Computed values

ZrHf<sub>4</sub>Co (P4/mmm, #123); HSE06; calculated energy band gap 0.00 eV
C<sub>10</sub>H<sub>12</sub>N<sub>2</sub> (Cc, #9); r2SCAN0; calculated energy band gap 4.80 eV
CoTiO<sub>3</sub> (Pnma, #62), at the lattice parameters of MnTiO<sub>3</sub>; evGW0@r2SCAN; calculated energy band gap 2.12 eV [lab value: unstrained CoTiO3 (R-3): band gap = 2.28 eV]
NaLi<sub>2</sub>YP<sub>2</sub> (P-3m1, #164); r2SCANh; calculated energy band gap 1.20 eV
La<sub>6</sub>AgAuO<sub>12</sub> (C2/m, #12), under biaxial strain of -4.5% in the (001) plane, other dimensions fixed; HSE06; calculated energy band gap 2.94 eV
LiScTaCoCu<sub>2</sub>Al<sub>3</sub> (Pm, #6), ε<sub>biax</sub> = +0.8% in the (001) plane; HSE06; calculated energy band gap 0.00 eV
Sn<sub>2</sub>Ta<sub>2</sub>O<sub>7</sub> (C2/m, #12); HSE06; calculated energy band gap 2.64 eV
GeH<sub>3</sub>Cl (Cmc2<sub>1</sub>, #36), under biaxial strain of +2% in the (001) plane, other dimensions fixed; HSE06+D3; calculated energy band gap 6.17 eV